[LDA] Cd2SSe (space group P4/mmm), (110) surface, 5.5 Å film: γ_surf = 0.38 J m⁻²
[PBE] AgAl2Ti (space group #123): calculated electronic band gap = 0.00 eV
[BLYP] S2Se2Te3Zn7 (space group #1), neutral Se-site vacancy (V_{Se}) (site 2 of 2), 28 atoms/cell: calculated max. energy gap near E_F = 1.197 eV, calculated electronic gap between occupied and empty levels = 1.197 eV
[r2SCAN] AlCNb2 MAX phase, Ga replacing Al (Ga_{Al}), substituted fraction x = 1/8: DOS near E_F (about ±0.4 eV) = 0.343 states/eV per atom
[PBE] SiO2, (110) film, about 12 Å thick, with S for the outermost O: mean nearest-neighbour (NN) spacing = 1.795 Å, vertical distance between the top and bottom atoms = 12.62 Å, distance from a substituted site to the nearest host atom in the film = 2.092 Å
[PW91] Al2AsInP2 (space group #156), Se replacing P (Se_{P}) (next to 1 Al and 3 In), substituted fraction x = 1/8 (remark: doubtful: it includes the strain energy of another functional's geometry): ΔE_sub = 0.49 eV
[PBE] AuCo2Mn (space group #25): cell volume per atom = 13.5 A^3/atom
[PBE] Hg5SSe2Te2 (space group R3m), (11-20) surface, 9.0 Å film: γ_surf = 0.06 J m⁻²
[SevenNet-l3i5 (machine-learned potential)] Na3As-type Na3P, Si replacing P (Si_{P}), substituted fraction x = 1/6: ΔE_sub = 2.00 eV
[MACE-MPA-0 (machine-learned potential)] HgZnSSe (space group R3m): ΔH_f = -0.45 eV/atom
[HSE06] KFeTe2 (space group C2/c), Cd substituting for Fe, under +3% of biaxial strain in the (010) plane, 1 in 8: largest local spin magnetic moment μ_spin = 3.561 μ_B
[rev-vdW-DF2] O4SiTh (space group #141), neutral Th-site vacancy (V_{Th}), 36 atoms/cell: net spin magnetisation per cell = 1.953 μ_B, largest local spin magnetic moment μ_spin = 0.305 μ_B